According to DFT-r2SCAN, tetragonal CsLiNaS$_{4}$Ta in I-4 has an ε(0) of 7.7.
According to revM06, rhombohedral ordered AlP$_{0.5}$Sb$_{0.5}$ in R3m has a calculated E$_{g}$ of 2.33 eV.
At the DFT-HSE06 level, monoclinic Ga$_{4}$O$_{8}$Si in C2/m shows a calculated smallest valence-to-conduction band gap at the same k-point of 4.615 eV.
According to SOGGA, tetragonal InZn in I4$_{1}$/amd has a volume of 19.4 Å³ per atom.
According to DFT-HSE06, MgLiCuSnS4 in I-4 has a volume of 21.4 Å³ per atom.
According to DFT (LDA), rhombohedral Mg$_{3}$SnTe$_{4}$ in R-3m has an average DOS within approximately ±0.2 eV of the Fermi level of 0.071 states/eV per atom.
At the DFT-HSE06 level, rhombohedral GaIn$_{2}$P$_{3}$ in R3 shows a volume of 23.8 Å³ per atom.
According to LDA+U, CaC2-type lanthanum dicarbide has an average DOS within approximately ±0.2 eV of the Fermi level of 0.330 states/eV per atom and a mean magnitude of the group velocity on the Fermi surface of 7.396 10⁵ m/s.
According to LAK, tetragonal Cu$_{2}$InO$_{2}$ScTe$_{2}$ in P4mm (at 5 GPa) has a calculated E$_{g}$ of 0.00 eV.
At the GFN1-xTB (tight binding) level, Sn3GeSi in R3m (+5.4% shear strain between [1-100] and [0001]) shows a lowest optical phonon frequency at Γ (imaginary shown as negative) of 17.58 cm⁻¹.
According to PET-MAD-S 1.6 (machine-learned potential), tetragonal HgW$_{8}$ in I4/mmm (remark: without LO-TO splitting) has a top zone-centre optical mode of 216 cm⁻¹.
At the DFT-r2SCAN level, Ca2ScWS3O3 in P1 shows a lowest optical phonon frequency at Γ (imaginary shown as negative) of 97.25 cm⁻¹.
According to DFT-r2SCAN, cubic PtSiTi in F-43m has a volume of 16.9 Å³ per atom.
At the WC level, hexagonal NiSiTa in P-6m2 shows an average DOS within approximately ±0.2 eV of the Fermi level of 0.519 states/eV per atom and a mean magnitude of the group velocity on the Fermi surface of 2.552 10⁵ m/s.
At the M11 level, tetragonal ordered Sr$_{0.5}$Ca$_{0.5}$Te in P4/mmm shows a calculated smallest valence-to-conduction band gap at the same k-point of 6.752 eV.
According to DFT-r2SCAN, tetragonal LaLuO$_{8}$V$_{2}$ in I-4m2 (+1% biaxial strain in the (001) plane) has an ε(0) of 13.0.